* Y5O7 (No. 12): DFT-LDA mean density of states in a window of roughly ±0.4 eV centred on EF 0.131 states/eV per atom
* PdRh3Ni4As2P2 (Pmm2): HSE12 mean density of states in a window of roughly ±0.4 eV centred on EF 0.243 states/eV per atom